[r2SCAN with semicore states] amorphous InGaZnO4 (a-InGaZnO4), 96 O atoms, defect-free, melt-quenched sample 2 (remark: such values missed their lab check; a learned potential made the glass): mean absolute C_Q(¹⁷O) (all sites) = 3.68 MHz, mean absolute value of C_Q (e²qQ/h) for ¹⁷O at the 50 sites bound to 3 metal centres = 4.69 MHz, mean absolute value of C_Q (e²qQ/h) for ¹⁷O at the 45 sites bound to 4 metal centres = 2.58 MHz